DFT results

crystal & case & method & remark & mass-weighted atomic displacement between the relaxed +2 and +1 charge states [amu^½ Å] & maximum ionic displacement between the +2 and +1 charge states [Å] \\
\hline
corundum (alumina) & point defect $\mathrm{La_{Al}}$, spin magnetic moments of 2 and 1 μB in charge states +2 and +1, respectively & DFT (r2SCAN) & one charge would lose its carrier to a band & 1.08 & 0.06 \\